Calculated properties

According to DFT-PBEsol, the (110) surface plane of VCo₈ (I4/mmm) (20.9-Å-thick slab) (remark: doubtful) has a mean density of states in a window of roughly ±0.2 eV centred on EF of 1.217 states/eV per atom, a spin polarisation near the Fermi level of -60.74 % and a largest atomic spin magnetic moment of 1.583 μB. According to r2SCAN+D3(BJ), a sheet of ScOBr (Pmmn) (1 layer) has a ⟨dNN⟩ of 2.267 Å, a geometric thickness (center to center of the outermost atoms) of 5.801 Å, a cell parameter a of 3.546 Å and a b-axis lattice constant of 3.937 Å. At the DFT-r2SCAN level, C_Se in zinc-blende ZnSe (doped with 12.5% carbon) (remark: doubtful) shows a net spin magnetization integrated over the cell of 0.344 μB and a largest atomic spin magnetic moment of 0.139 μB. At the r2SCAN+D3(BJ)-ATM level, the (100) surface plane of CaCuSn (P4/nmm) (8.9-Å-thick slab) shows a computed band gap of 0.00 eV. At the DFT-r2SCAN level, V_In⁰ in Zr₄InSiC₂ (P-6m2) (32 atoms/cell) shows a mean density of states in a window of roughly ±0.4 eV centred on EF of 0.416 states/eV per atom. According to DFT-r2SCAN, Cr_Al⁰ (12-fold site) in Ta₃CrAl₂C₂ (P3m1) (32 atoms/cell) has a mean radial displacement of the defect's first coordination shell (positive outward) of -0.005 Å and a maximum host-atom displacement of 0.071 Å. At the DD-r2SCANH+SOC level, a neutral Hg-on-Zn antisite (site 2 of 7) in HgZn7SeTe7 (Pm) (32-atom cell) shows a computed widest band gap in the vicinity of the Fermi level of 1.405 eV and a computed HOMO-LUMO energy gap ΔEHL of 1.405 eV. According to DFT-PBEsol, Bi_Sb in Sc₄C₂SbP (P-6m2) (1 in every 4 substituted) has a mean density of states in a window of roughly ±0.4 eV centred on EF of 0.262 states/eV per atom. According to optB86b-vdW, the (010) surface of MgHg2SSe2 (Cmc21) (10.9 Å film) (remark: doubtful: it includes the strain energy of another functional's geometry) has a specific surface energy of 0.39 J/m². According to HISS, a (110) slab of ordered Cd₀.₅Zn₀.₅S (film thickness ca. 10 Å, Miller–Bravais indices {21-30} in the hexagonal parent, Te substitution at the outermost S positions) has a computed band gap of 2.56 eV. At the DFT-PBEsol level, In₆NSb₂PAs₂ (Cm) shows a mean density of states in a window of roughly ±0.4 eV centred on EF of 0.152 states/eV per atom and a mixing energy relative to In₆NP₃As₂ and In₆NSb₃As₂ in the Cm structure of 7.282 meV per atom. According to Stillinger-Weber (force field), ordered Hg₀.₂Zn₀.₈S₀.₂Te₀.₈ (Cm) has a cell volume per atom of 27.3 A^3/atom. At the DFT-HSE06 level, Cd_Ga in GeGa₂O₄ (Ama2) (1 in every 12 substituted) shows a ΔE_sub of 2.83 eV. According to DFT (LDA), V_Ti⁰ (6-fold site) in Ti₁₀PtSb₅ (I422) (32-atom cell, chemical potentials of the pure elements) (remark: doubtful: it includes the strain energy of another functional's geometry) has a formation energy of 2.05 eV. At the mBEEF level, the (100) surface plane of Mg₂AgGaSe₄ (I-42m) (6.0-Å-thick slab) shows an electron affinity of 4.43 eV. According to DFT-r2SCAN, Ag₆InSb (Pmm2) has a cell parameter a of 4.842 Å, a b-axis lattice constant of 6.003 Å and a c-axis lattice parameter of 5.204 Å. At the DFT-PBEsol level, V_Te⁰ (next to 2 Ba and 3 La) in BaLaAuTe₃ (P2₁/m) (24 atoms/cell) shows a mean radial displacement of the defect's first coordination shell (positive outward) of 0.045 Å and a maximum host-atom displacement of 0.093 Å. At the optB88-vdW level, the (100) surface plane of PtSnTe (Pca2₁) (6.5-Å-thick slab) shows a computed band gap of 0.00 eV. According to DFT-HSE06, Si substituting for C (site 2 of 2) in Hf5C3Sn2 (C2/m) (1 in 9) has a ΔE_sub of 2.74 eV. At the DFT-r2SCAN level, the (100) surface plane of Pd₇InSb₂As₂ (C2/m) (8.1-Å-thick slab) shows a specific surface energy of 0.97 J/m². At the DFT-PBEsol level, Ir₂W₂PO₉ (P1) (small pair separation) (remark: doubtful: the cells may differ in a second way, such as a distortion that only some of them made, so their differences needn't come from the stated change) shows a pair interaction energy E_int (negative values indicate attraction) of -0.976 eV. At the PET-OMat-S (machine-learned potential) level, Mg₄La₂PtCu (Amm2) shows a compression modulus of 53 GPa. According to HLE17, N_O (2-fold site) in NiV₂O₆ (Amm2) (doped with 16.7% nitrogen) (remark: doubtful) has a net spin magnetization integrated over the cell of 1 μB and a largest atomic spin magnetic moment of 1.450 μB. At the vdW-DF2 level, InCuHfSe₃ (Cmcm) shows a computed widest band gap in the vicinity of the Fermi level of 0.532 eV and a computed HOMO-LUMO energy gap ΔEHL of 0.532 eV. According to DFT-r2SCAN, the (001) surface of In2Te (C2/m) (12.4 Å film) (remark: doubtful) has a workfunction of 4.32 eV. According to r2SCAN+D3(BJ), Sc₂Cu₂Zn₃ (C2/m) has a cell volume per atom of 15.4 A^3/atom. According to r2SCAN+SOC, V4Pd5 (I4/mmm) has a mean density of states in a window of roughly ±0.2 eV centred on EF of 1.081 states/eV per atom. At the DFT (LDA) level, Cd substituting for B in Mg3BN3 (P4/mmm) (1 in 4) (remark: doubtful: a missing or small moment may come from starting with too little spin, or none) shows a net spin magnetization integrated over the cell of 0.000 μB and a largest atomic spin magnetic moment of 0.000 μB. According to DFT-PBEsol, Er_Ti in beta-Ba₂TiO₄ (1 in every 4 substituted) has a ΔE_sub of 3.31 eV. At the r2SCAN+D3(BJ) level, Ta₂Te₂Se (C2/m) shows a cell parameter a of 13.95 Å, a b-axis lattice constant of 3.471 Å, a c-axis lattice parameter of 11.96 Å, a density of 9.360 g cm⁻³, a ⟨dNN⟩ of 2.676 Å and a conventional unit-cell parameter β of 121.4 deg. At the DFT-r2SCAN level, Br_Te (next to 2 Cd and 2 Zn) in ordered Cd₀.₆Zn₀.₄Se₀.₂Te₀.₈ (F222) (1 in every 12 substituted) shows a ΔE_sub of 0.78 eV. At the r2SCAN+rVV10 level, Na₂ReI₆ (P-31m) (remark: not the ground state) shows a ΔHf of -0.92 eV/atom.